Computed values

Ge4Pd2Sr3 (#12), (001) facet, d_slab = 17.5 Å / HISS (remark: doubtful: it includes the strain energy of another functional's geometry) / surface energy per unit area: 0.84 J/m²
FeHfNiSi2 (#119), (100) facet, d_slab = 5.5 Å / DFT (PBEsol) / surface energy per unit area: 2.70 J/m²
Al6CuNiPt2 (#156), (11-20) facet, d_slab = 8.3 Å / HISS (remark: doubtful: it includes the strain energy of another functional's geometry) / surface energy per unit area: 1.62 J/m²
Ag2Al5Ni (#160), (11-20) facet, d_slab = 5.7 Å / HSE12 (remark: doubtful: it includes the strain energy of another functional's geometry) / surface energy per unit area: 0.98 J/m²
Al2Au3 (#62), (100) facet, d_slab = 6.0 Å / DFT-LDA (remark: doubtful: it includes the strain energy of another functional's geometry) / surface energy per unit area: 1.29 J/m²
Nb2MoCo (Fm-3m), (110) surface, 8.8 Å film / rev-vdW-DF2 (remark: doubtful: it includes the strain energy of another functional's geometry) / surface energy per unit area: 2.56 J/m²
CCrTi (#160), (11-20) facet, d_slab = 8.9 Å / MS-B86bl (remark: doubtful: it includes the strain energy of another functional's geometry) / surface energy per unit area: 2.75 J/m²
Ba2Ga6PdPt (#166), (11-20) facet, d_slab = 6.5 Å / HSE06 hybrid DFT (remark: doubtful: it includes the strain energy of another functional's geometry) / surface energy per unit area: 0.82 J/m²
Hg2MgTe3 (#9), (010) facet, d_slab = 13.7 Å / r2SCAN meta-GGA / surface energy per unit area: 0.25 J/m²
Pb7Se6Te (#12), (001) facet, d_slab = 9.6 Å / HSE06 hybrid DFT / surface energy per unit area: 0.24 J/m²
Cd2HgS2Se (#36), (100) facet, d_slab = 18.9 Å / SevenNet-l3i5 (machine-learned potential) / surface energy per unit area: 0.29 J/m²
Ga6La (#125), (101) facet, d_slab = 7.1 Å / HSE06 hybrid DFT (remark: doubtful: it includes the strain energy of another functional's geometry) / surface energy per unit area: 0.99 J/m²
B2Ir2Tb (#70), (100) facet, d_slab = 4.4 Å / r2SCAN meta-GGA / surface energy per unit area: 1.88 J/m²
Ge2Ir (#225), (110) facet, d_slab = 8.4 Å / r2SCAN meta-GGA / surface energy per unit area: 1.14 J/m²
Ga2Ni2Sr (#129), (100) facet, d_slab = 6.3 Å / r2SCAN meta-GGA / surface energy per unit area: 1.05 J/m²
Co3Cu (P4/mmm), (110) surface, 8.7 Å film / DFT-LDA (remark: doubtful: it includes the strain energy of another functional's geometry) / surface energy per unit area: 2.79 J/m²